Simulation summary

When tetragonal ZnCoLa2C [P4/mmm] is calculated with r²SCAN, the Curie Weiss temperature is -299 K.
When trigonal IrNiCs2O6 [P-3m1] is calculated with r²SCAN, the Curie Weiss temperature is -74 K.
We ran r²SCAN on tetragonal AlFeCr [I4mm] (remark: The state that began with all its spins parallel has moments of quite other sizes, and lies 131 meV per spin above this order in r2SCAN, which is far less than in the model. So its spins don't follow the model, and none of these values can be relied on) and found that its Curie Weiss temperature is -2340 K.
When cubic Cr4GaNiSe8 [F-43m] is calculated with r²SCAN, the Curie Weiss temperature is 48 K.